formula & space group & case & functional & remark & E(2+/0) - E_VBM [eV] & E_CBM - E(2+/0) [eV] \\
\hline
trigonal NbBaSbO6 & P-31c, trigonal & vacant oxygen site (VO) & r²SCAN with HSE06 band edges & further charges may be stable & 2.41 & 1.79 \\